First-principles data

According to DFT (PBEsol), Ga_Si in YRe4Si2 (P42/mnm) (1 in every 8 substituted) has a substitutional energy of 1.27 eV. According to OFR2, Sn substituting for Ga in Ti3GaCN (P-3m1) (1 in 8) (remark: doubtful: it includes the strain energy of another functional's geometry) has a substitutional energy of 0.14 eV. At the vdW-DF3-opt2 level, Mg substituting for Ga (site 1 of 4) in Ga4N2PAs (Pm) (1 in 16) (remark: doubtful: it includes the strain energy of another functional's geometry) shows a substitutional energy of -0.05 eV. According to DFT (PBEsol), Si_As in SrIr2As2 (I4/mmm) (1 in every 10 substituted) has a substitutional energy of -0.59 eV. According to DFT (r2SCAN), Nb_Sn in MgSc6SnN8 (P-42m) (1 in every 4 substituted) has a substitutional energy of -2.10 eV. At the vdW-DF3-opt1 level, Zn_Ir in D019 WIr3 (1 in every 18 substituted) (remark: doubtful: it includes the strain energy of another functional's geometry) shows a substitutional energy of 0.90 eV. At the r2SCAN+D3(BJ)-ATM level, Mo_Ga in rhombohedral perovskite LaGaO3 (1 in every 8 substituted) (remark: doubtful: it includes the strain energy of another functional's geometry) shows a substitutional energy of 1.29 eV. According to hybrid DFT (HSE06), Ga_Cu in infinite-layer CaCuO2 (1 in every 8 substituted) (remark: doubtful: it includes the strain energy of another functional's geometry) has a substitutional energy of -2.13 eV. At the DFT (PBEsol) level, Pb substituting for Ge in post-perovskite MgGeO3 (Cmcm) (1 in 6) shows a substitutional energy of 3.58 eV. According to DFT (PBEsol), C substituting for N in Fe3PtN (R-3m) (1 in 7) has a substitutional energy of 1.11 eV. At the SevenNet-0 (machine-learned potential) level, Cr_V in VPd2Cu (Fmmm) (1 in every 8 substituted) shows a substitutional energy of 0.53 eV. At the mBEEF level, Ga substituting for Al in Ag2Zn3Al2 (C2/m) (1 in 8) (remark: doubtful: it includes the strain energy of another functional's geometry) shows a substitutional energy of 0.10 eV.